Calculated properties

formula  space group  system  functional  result
Bi₁₂HfO₂₀  No. 197  +2.4% equibiaxial strain in (001)  GGA-PBEsol  effective mass of electrons 0.51 mₑ
Li₂ScTe₄Y  No. 74  -  GGA-PBEsol  ΔE relative to the P2/m configuration -0.375 meV per atom